1. IrRh₆In [P4/mmm, No. 123]: PET-OMAD-S (machine-learned potential) (remark: without LO-TO splitting) highest zone-center phonon 239 cm-1
2. Na₃CaYS₄ [P4̄3m, No. 215]: PET-OMat-S (machine-learned potential) (remark: without LO-TO splitting) highest zone-center phonon 311 cm-1
3. Ta4VCr5 [P4/mmm]: DFT (PBEsol) (remark: without LO-TO splitting) highest zone-center phonon 318 cm-1
4. BaAgCu2 [R-3m]: HISS (remark: without LO-TO splitting) highest zone-center phonon 171 cm-1
5. V₂CoAl [Immm, No. 71]: PET-OMat-S (machine-learned potential) (remark: without LO-TO splitting) highest zone-center phonon 371 cm-1
6. BaLa₂Ir [R3̄m, No. 166]: PET-OMat-S (machine-learned potential) (remark: without LO-TO splitting) highest zone-center phonon 133 cm-1
7. Ba₂LuGaAu₂Te₆ [C2/m, No. 12]: PET-OMat-S (machine-learned potential) (remark: without LO-TO splitting) highest zone-center phonon 151 cm-1
8. Pt₇Ag [Fm3̄m, No. 225]: MACE-MPA-0 (machine-learned potential) (remark: without LO-TO splitting) highest zone-center phonon 197 cm-1